Computed values

| Formula | Space group | Method | Shear modulus (Hill average) [GPa] | Young's modulus (Hill average) [GPa] | Elastic constant C11 [GPa] | Elastic constant C12 [GPa] | Elastic constant C13 [GPa] | Elastic constant C33 [GPa] |
|---|---|---|---|---|---|---|---|---|
| InGa3S4 (indium gallium sulfide) | R3m | PET-OMAD-S+D3(BJ) (machine-learned potential) | 22.27 | 56.65 | 101.1 | 34.91 | 16.07 | 57.49 |
| Ti3HfC3Si | R3m | MACE-MPA-0 (machine-learned potential) | 117.9 | 291.6 | 384.0 | 118.6 | 98.70 | 283.1 |